Computed values

When orthorhombic YSc2Te (Cmcm) is calculated with r2SCAN+rVV10, the slope of ln(magnetic moment) vs. ln(volume) is -0.69 and the bulk modulus (K) is 67.8 GPa.
We ran r²SCAN on cubic VMnFe2 (F-43m) and found that its slope of ln(magnetic moment) vs. ln(volume) is 1.14 and its bulk modulus (K) is 141 GPa.
When orthorhombic Y5Ga6 (Cmmm) is calculated with r²SCAN, the slope of ln(magnetic moment) vs. ln(volume) is -1.06 and the bulk modulus (K) is 73.6 GPa.
We ran r²SCAN on rhombohedral CeMg2Ni9 (R-3m) and found that its slope of ln(magnetic moment) vs. ln(volume) is 2.25 and its bulk modulus (K) is 148 GPa.
When tetragonal MnPd12In3 (P4/mmm) is calculated with r²SCAN, the slope of ln(magnetic moment) vs. ln(volume) is 0.37 and the bulk modulus (K) is 161 GPa.
When orthorhombic Sr3Al2 (Cmmm) is calculated with r²SCAN, the slope of ln(magnetic moment) vs. ln(volume) is -1.34 and the bulk modulus (K) is 22.9 GPa.
When YFe6Sn6 (Immm) is calculated with r²SCAN, the slope of ln(magnetic moment) vs. ln(volume) is 0.72 and the bulk modulus (K) is 104 GPa.
We ran r²SCAN on trigonal Ba2Sr3Mg4 (P-3m1) and found that its slope of ln(magnetic moment) vs. ln(volume) is -0.56 and its bulk modulus (K) is 16.4 GPa.
When Sr8Sn2Si (C2/m) is calculated with r²SCAN, the slope of ln(magnetic moment) vs. ln(volume) is -0.19 and the bulk modulus (K) is 21.5 GPa.
We ran r²SCAN on cubic MoCr4Ir (F-43m) and found that its slope of ln(magnetic moment) vs. ln(volume) is 30.6 and its bulk modulus (K) is 245 GPa.
When Ca3NbO6 (P21/c) is calculated with r²SCAN, the slope of ln(magnetic moment) vs. ln(volume) is 0.24 and the bulk modulus (K) is 117 GPa.
We ran r²SCAN on monoclinic Sr2ZnSi2 (C2/m) and found that its slope of ln(magnetic moment) vs. ln(volume) is 0.87 and its bulk modulus (K) is 46.8 GPa.
When monoclinic Y2CuAl3 (Cm) is calculated with r²SCAN, the slope of ln(magnetic moment) vs. ln(volume) is 0.54 and the bulk modulus (K) is 81.3 GPa.
When tetragonal AgMnOTe (P4/nmm) is calculated with r²SCAN, the slope of ln(magnetic moment) vs. ln(volume) is 0.21 and the bulk modulus (K) is 56.6 GPa.
When TiRhZn4 (F-43m) is calculated with r²SCAN, the slope of ln(magnetic moment) vs. ln(volume) is 0.68 and the bulk modulus (K) is 143 GPa.
We ran r²SCAN on orthorhombic EuPtIn4 (Cmcm) and found that its slope of ln(magnetic moment) vs. ln(volume) is 0.02 and its bulk modulus (K) is 66.1 GPa.
When Nb2VSi2 (P4/mbm) is calculated with r²SCAN, the slope of ln(magnetic moment) vs. ln(volume) is 3.74 and the bulk modulus (K) is 193 GPa.
When tetragonal Mg5ZrPd4 (P4/mmm) is calculated with r²SCAN, the slope of ln(magnetic moment) vs. ln(volume) is 1.95 and the bulk modulus (K) is 90.5 GPa.
When Fe2Te (P-3m1) is calculated with r2SCAN+rVV10, the slope of ln(magnetic moment) vs. ln(volume) is 0.22 and the bulk modulus (K) is 37.0 GPa.
When tetragonal MnFe2CuN (P4/mmm) is calculated with r²SCAN, the slope of ln(magnetic moment) vs. ln(volume) is 0.47 and the bulk modulus (K) is 180 GPa.
We ran r²SCAN on AgNiSnS4 (Imma) and found that its slope of ln(magnetic moment) vs. ln(volume) is 0.74 and its bulk modulus (K) is 79.0 GPa.
When rhombohedral Ce3Pt4 (R-3) is calculated with r²SCAN, the slope of ln(magnetic moment) vs. ln(volume) is 1.09 and the bulk modulus (K) is 94.5 GPa.
When trigonal V2Mn4Al3 (P-3m1) is calculated with r²SCAN, the slope of ln(magnetic moment) vs. ln(volume) is 1.04 and the bulk modulus (K) is 103 GPa.
We ran r²SCAN on Sc5In (Cmmm) and found that its slope of ln(magnetic moment) vs. ln(volume) is 0.74 and its bulk modulus (K) is 62.0 GPa.